vdW-DF2 gives the point defect Sb_S in monoclinic arsenic monosulfide (AsS) (C2/m, monoclinic) (1 out of 24) (remark: doubtful: it includes the strain energy of another functional's geometry) an energy of substitution of 0.84 eV.
r2SCAN meta-GGA predicts that the point defect Cd_In (site 3 of 3) in orthorhombic Ca2In8Ga (Cmmm, orthorhombic) (1 out of 24) has an energy of substitution of 0.03 eV.
r2SCAN+D3(BJ) predicts that the point defect Mo_W (6-fold site) in a sheet of WSTe (1 out of 12) has an energy of substitution of -0.42 eV.
r2SCAN+rVV10 gives the point defect P_O (site 2 of 4) in orthorhombic Ga2GeO5 (Pnnm, orthorhombic) (1 out of 20) an energy of substitution of 5.73 eV.
MACE-MPA-0 (machine-learned potential) gives the point defect Se_O (site 1 of 4) in monoclinic CaGa4O7 (C2/c, monoclinic) (1 out of 14) an energy of substitution of 4.13 eV.
PET-OMat-S (machine-learned potential) predicts that the point defect Ti_Ca (site 3 of 3) in 5H-CaAlSi (P-6m2, hexagonal) (1 out of 15) has an energy of substitution of 1.30 eV.
vdW-DF gives the point defect Zn_Si (4-fold site) in orthorhombic La2Pt4InSi3 (C222, orthorhombic) (1 out of 9) (remark: doubtful: it includes the strain energy of another functional's geometry) an energy of substitution of -0.41 eV.
DFT (PBEsol) predicts that Sr substituting for Ag in α′-Ag3In (Pm-3m) (1 in 24) (remark: doubtful) has an energy of substitution of 0.29 eV.
HSE06 hybrid DFT gives S substituting for O (site 1 of 4) in La3GaO6 (Cmc21) (1 in 24) an energy of substitution of 2.66 eV.
r2SCAN meta-GGA gives P substituting for Si (site 3 of 4) in GeSi3 (P-4m2) (1 in 24) an energy of substitution of 0.30 eV.
r2SCAN meta-GGA predicts that Mg substituting for Ta in Ba2LaTaO6 (R-3) (1 in 4) has an energy of substitution of 9.72 eV.
DFT-LDA gives the point defect P_Cu in orthorhombic dicalcium cuprate (Ca2CuO3) (Immm, orthorhombic) (1 out of 5) (remark: doubtful: it includes the strain energy of another functional's geometry) an energy of substitution of -1.60 eV.
revTPSS gives the point defect Hg_Au (next to 7 Au and 3 In) in trigonal Au7In3 (P-3c1, trigonal) (1 out of 42) (remark: doubtful: it includes the strain energy of another functional's geometry) an energy of substitution of 0.47 eV.
HSE06 hybrid DFT gives Se substituting for Te (4-fold site) in MoSn3S4Te4 (Cm) (1 in 8) an energy of substitution of -0.42 eV.
SevenNet-l3i5 (machine-learned potential) gives As substituting for Te (next to 3 Ti) in TiPtTe4 (P-3m1) (1 in 16) (remark: doubtful: it includes the strain energy of another functional's geometry) an energy of substitution of 0.59 eV.
rev-vdW-DF2 predicts that Zn substituting for Nb (site 1 of 2) in NbSe2 (P63/mmc) (1 in 12) (remark: doubtful: it includes the strain energy of another functional's geometry) has an energy of substitution of 2.54 eV.
MS0 predicts that Ti substituting for Zr in ZrPd3Ge2 (Pmc21) (1 in 4) (remark: doubtful: it includes the strain energy of another functional's geometry) has an energy of substitution of 0.57 eV.
HSE06 hybrid DFT gives the point defect Ba_Sr in monoclinic Sr2VNbO6 (C2/m, monoclinic) (1 out of 6) (remark: doubtful: it includes the strain energy of another functional's geometry) an energy of substitution of 0.13 eV.
r2SCAN+rVV10 gives the point defect Si_N in rhombohedral boron nitride (1 out of 32) an energy of substitution of 9.11 eV.
SevenNet-l3i5 (machine-learned potential) gives the point defect Al_Si in orthorhombic TaIrSi (Pnma, orthorhombic) (1 out of 8) an energy of substitution of 0.42 eV.
PBEsol+D3(BJ) predicts that the point defect P_Ge (site 7 of 7) in monoclinic ordered Ge0.875Si0.125 (Pm, monoclinic) (1 out of 28) (remark: doubtful: it includes the strain energy of another functional's geometry) has an energy of substitution of 0.41 eV.
PET-OMat-S (machine-learned potential) predicts that the point defect Sn_In in tetragonal ordered PdIn0.5Ga0.5 (P4/mmm, tetragonal) (1 out of 8) has an energy of substitution of 0.18 eV.
HSE06 hybrid DFT predicts that the point defect Ge_V in cubic aluminum vanadate (AlVO4) (F-43m, cubic) (1 out of 4) (remark: doubtful: it includes the strain energy of another functional's geometry) has an energy of substitution of 6.03 eV.
DFT (PBEsol) predicts that the point defect As_Co in C15 NbCo2 (1 out of 16) has an energy of substitution of -1.16 eV.